First-principles data

crystal & space group & method & result \\
\hline
Hg3CdGa2S2Cl6 & P-1 & HSEsol & calculated energy gap 3.02 eV \\
Ca4Tm9H4O8F15 & P21/m, monoclinic & r²SCAN & volume per atom 12.6 Å3/atom \\